[r2SCAN+rVV10] pseudomorphic Ir on Mg(0001), 2 monolayers: surface work function = 5.10 eV, shortest bond from the contact layer to a substrate Mg atom = 2.70 Å, top-layer spin magnetic moment per atom (Hirshfeld, absolute value) = 0.95 μB, top-layer d-band center, εd − EF = -1.79 eV
[r2SCAN+rVV10] initially bare RuAl(110), after adsorbing 1.0 S per nm², 1.00 nm² cell (remark: r2SCAN+rVV10's magnetism here may be an artefact; this method missed its lab check on level shifts): surface work function = 4.94 eV, change in surface work function compared with the surface before modification = 0.11 eV
[PBEsol on rescaled r2SCAN geometries] Mo (space group Im-3m, #229), freestanding 1.12 nm (110) film, 5-atomic-layer slab, ordered F adsorption on the top side at a coverage of 7.1 × 10¹⁴ atoms/cm² (remark: this method missed its lab check on elements' work functions): electron work function W, mean of the top and bottom sides = 4.91 eV
[RPBE on rescaled r2SCAN geometries] Ru1 Si1 (space group Pm-3m, #221), freestanding 0.82 nm (110) film, 4-atomic-layer-thick film (remark: this method missed its lab check on elements' work functions): Φ = 4.77 eV
[r2SCAN+rVV10] pseudomorphic Fe on bare TiN(100), 1 monolayer: surface work function = 4.09 eV, shortest bond from the contact layer to a substrate N atom = 1.95 Å, QTAIM (Bader) charge per atom of the first layer = 0.06 e, top-layer spin magnetic moment per atom (Hirshfeld, absolute value) = 3.32 μB, top-layer d-band center, εd − EF = -1.48 eV
[rev-vdW-DF2] an adlayer of CN on Si-terminated Mo3Si(110), 1.35 nm² cell (remark: the surface itself rearranges; at best metastable in rev-vdW-DF2; may be far too high, as forms that rebuild the surface were set aside): surface work function at 13.3 adsorbates/nm² = 8.06 eV, mean atoms-in-molecules (Bader) net charge per adsorbate at 13.3 per square nanometre = -1.09 e
[r2SCAN] Al1 Ir1 (space group Pm-3m, #221), freestanding 0.64 nm (110) film, 3-atomic-layer slab, ordered Cl adsorption on the top side at a coverage of 7.9 × 10¹⁴ atoms/cm² (remark: this method missed its lab check on elements' work functions): electron work function W, mean of the top and bottom sides = 5.20 eV
[r2SCAN+rVV10] single Cu atom on free-standing graphene with a V_C monovacancy, 4% biaxial tensile strain, adsorption minimum, periodically repeated 71-atom sheet: Φ (atom side) = 4.51 eV
[rev-vdW-DF2] an adlayer of atomic Cl on Si-terminated HfSi(210) (axes b < c < a), 1.07 nm² cell (remark: at best metastable in rev-vdW-DF2): surface work function at 11.2 adsorbates/nm² = 5.70 eV, mean atoms-in-molecules (Bader) net charge per adsorbate at 11.2 per square nanometre = -0.60 e, surface work function at 12.2 adsorbates/nm² = 5.52 eV, mean atoms-in-molecules (Bader) net charge per adsorbate at 12.2 per square nanometre = -0.60 e
[r2SCAN+rVV10] fully strained (unrelaxed in-plane) epitaxial Cu layer on Ir(100), 2-ML overlayer: surface work function = 4.56 eV, shortest bond from the contact layer to a substrate Ir atom = 2.64 Å, QTAIM (Bader) charge per atom of the first layer = 0.14 e, top-layer spin magnetic moment per atom (Hirshfeld, absolute value) = 0.00 μB, top-layer d-band center, εd − EF = -2.21 eV
[r2SCAN+rVV10] initially bare NiAl(110), after adsorbing 13.0 O per nm², 0.92 nm² cell (remark: a rebuilt layer, which a real surface needn't reach; r2SCAN+rVV10's magnetism here may be an artefact; this method missed its lab check on level shifts): surface work function = 5.35 eV, change in surface work function compared with the surface before modification = 0.48 eV
[rev-vdW-DF2] AlF/Rh(211), periodic surface cell of 1.07 square nanometres (remark: lies above a mixture of thinner and denser layers in rev-vdW-DF2): surface work function at 3.7 adsorbates/nm² = 5.57 eV, mean atoms-in-molecules (Bader) net charge per adsorbate at 3.7 per square nanometre = 1.11 e, surface work function at 6.6 adsorbates/nm² = 5.71 eV, mean atoms-in-molecules (Bader) net charge per adsorbate at 6.6 per square nanometre = 1.18 e, surface work function at 7.5 adsorbates/nm² = 6.05 eV, mean atoms-in-molecules (Bader) net charge per adsorbate at 7.5 per square nanometre = 1.19 e
[rev-vdW-DF2] layer of adsorbed acetylacetonate ligands on the Al/Co-terminated CoAl(110) surface, 0.91 nm² cell, acac: acetylacetonate (remark: the surface itself rearranges): surface work function at 3.3 adsorbates/nm² = 3.04 eV, mean atoms-in-molecules (Bader) net charge per adsorbate at 3.3 per square nanometre = -1.69 e
[PBEsol on rescaled r2SCAN geometries] Ni1 Si1 (space group Pnma, #62), freestanding 0.84 nm (001) film, 12-atomic-layer slab, Si-terminated on both sides, unrelaxed spacing of 0.59 Å to the subsurface Ni layer, ordered F adlayer of 5.9 atoms/nm² on the top surface (remark: this method missed its lab check on elements' work functions): electron work function W, mean of the top and bottom sides = 5.15 eV
[RPBE on rescaled r2SCAN geometries] N1 Ti1 (space group Fm-3m, #225), freestanding 1.06 nm (100) film, 5-atomic-layer-thick film (remark: this method missed its lab check on elements' work functions): Φ = 2.73 eV
[RPBE//r2SCAN+rVV10] initially clean Al(100) after adsorption of 25.1 O atoms per nm², in-plane supercell area: 1.27 nm2 (remark: a rebuilt layer, which a real surface needn't reach; r2SCAN+rVV10 missed its lab check on level shifts): surface work function = 3.23 eV, change in surface work function compared with the surface before modification = -1.01 eV